When substitutional Ti on the Nb site in zeta-Nb₂O₅ is calculated with DD-RSH-CAM, the nearest-neighbour Ti–O distance, charge state +3 is 1.78 Å, the Ti displacement from the ideal lattice site, charge state +3 is 0.49 Å, the nearest-neighbour Ti–O distance, charge state +2 is 1.83 Å, the Ti displacement from the ideal lattice site, charge state +2 is 0.55 Å, the nearest-neighbour Ti–O distance, charge state -1 is 1.73 Å and the Ti displacement from the ideal lattice site, charge state -1 is 0.04 Å.
When Ti on Li's site in ferroelectric LiTaO3 (space group R3c) is calculated with DFT-HSE06, the nearest-neighbour Ti–O distance, charge state +3 is 1.89 Å, the Ti displacement from the ideal lattice site, charge state +3 is 0.13 Å, the nearest-neighbour Ti–O distance, charge state +2 is 2.02 Å, the Ti displacement from the ideal lattice site, charge state +2 is 0.18 Å, the nearest-neighbour Ti–O distance, charge state +1 is 2.08 Å and the Ti displacement from the ideal lattice site, charge state +1 is 0.24 Å.